DFT results

low-density amorphous InGaZnO4 (5.24 g/cm³), In atom (bonded to 5 O; 2.24 Å from the defect) at an O vacancy (charge +2; the missing O was bonded to 1 In, 1 Ga and 1 Zn; nearest metals In at 2.2 Å, Zn at 2.7 Å, Ga at 2.8 Å, Zn at 3.0 Å and Zn at 3.2 Å) by HSE06 on r²SCAN geometries (remark: such values missed their lab check, which had only other elements; a learned potential made the glass) => ¹¹⁵In NQCC (C_Q) 349 MHz